Simulation summary

[DFT-r2SCAN] Lu2Th2O7 (#227): net spin moment = 0.00 Bohr magnetons per atom
[DD-RSH-CAM with spin-orbit coupling] Cs2CuSb (#63): theoretical minimum direct energy gap less the fundamental gap with the dielectric-dependent range-separated hybrid DD-RSH-CAM = 0.04 eV
[r2SCAN+rVV10] LiEuScTe3 (#63): density ρ = 5.90 g cm⁻³, formation energy with respect to competing phases = 54 meV/atom, cohesive energy per atom = 4.16 eV/atom
[DFT-PBE] ScVCrB6 (Pmma): net spin moment = 0.00 Bohr magnetons per atom